When B substituting for Si at the metastable form of the coincidence interface of Si-terminated NiSi2(111) with N-terminated TiN(111) (Γ = 1/0.88 atoms/nm², 7:12 interface supercell, twisted by 10.9°, TiN lattice strained -2.8% and -2.8%) is calculated with RPBE (remark: not checked against measurements; an idealized interface, with no sites tried inside the TiN; the clean interface may be only metastable; the solute relaxes over 1 Å off that site), the E_seg at the most stable segregation site, relative to a substitutional site in bulk NiSi2 (negative if bound) is -1.34 eV.